GGA-PBEsol predicts that randomly placed Cl atoms on Si sites in NiSi2 (space group Fm-3m) (12.1 per 100 lattice sites, or 18% of the Si sites) (remark: the lattice partly rebuilt itself on relaxing; a cell changed shape, which a film might not allow) has a N(E<sub>F</sub>) of 0.31 states/(eV atom). PBEsol + non-self-consistent spin-orbit coupling on rescaled r2SCAN geometries gives a free-standing (10-10) nanofilm (thickness 0.84 nm) of molybdenum phosphide (MoP) (space group P-6m2) (6 atomic planes, different top and bottom terminations (top: P), ordered array of 9.7 O adatoms per nm² on the upper surface) a DOS at E<sub>F</sub> per conductor atom of 0.466 states/(eV atom). r²SCAN predicts that a free-standing (111) nanofilm (thickness 1.19 nm) of Ag (space group Fm-3m) (5-atomic-layer slab, ordered N adsorption on the top side at a coverage of 6.9 × 10¹⁴ atoms/cm²) (remark: magnetic here, unlike the bulk, perhaps spuriously; functionals differ widely on its moments; the adsorbed layer is unstable against desorbing as molecules) has a DOS at E<sub>F</sub> per conductor atom of 0.321 states/(eV atom). RPBE on rescaled PBEsol geometries predicts that a free-standing (110) nanofilm (thickness 1.84 nm) of Ni (space group Fm-3m) (thickness of 15 atomic planes) has a N(E<sub>F</sub>) of 1.69 states/(eV atom).